Simulation summary

Calculations on the FeAl2(010) surface (Fddd, orthorhombic) (Al termination above Fe, from the bulk band edges) with r2SCAN meta-GGA yield an ionisation energy of 4.91 eV.
Calculations on the (110) surface of Zn4TeSe3 (P-43m) (ending in Zn2Se2 over Zn2TeSe, from the bulk band edges) with HSE06 hybrid DFT yield an ionisation energy of 6.01 eV.